| Formula | Space group | Functional | Result |
|---|---|---|---|
| Y2AlSn | P21/m | r2SCAN | Al–Sn nearest-neighbor distance 2.77 Å; Y–Al nearest-neighbor distance 3.11 Å |
| rhombohedral CuZnP | R3m | r2SCAN | Cu–P nearest-neighbor distance 2.30 Å; Zn–P nearest-neighbor distance 2.35 Å |